Simulation summary

We ran r2SCAN+rVV10 on RP-phase Sr4Ti3O10 co-doped with 2 K at the Sr site and 2 Ta at the Ti site per 2 f.u. (lowest arrangement found, stress-free, space group C2) (remark: not checked against measurements; the Ruddlesden-Popper cell can't hold tilts that may lower it) and found that its share of O in the valence band edge is 0.98 and its share of Ti in the conduction band edge is 0.94.
When rock-salt MgO with 2 Ti for Mg and 2 Mg vacancies in 16 formula units (lowest arrangement found, stress-free, space group C2/m) is calculated with r2SCAN+rVV10 (remark: not checked against measurements), the share of O in the valence band edge is 0.96, the share of Ti in the conduction band edge is 0.89 and the share of O in the conduction band edge is 0.10.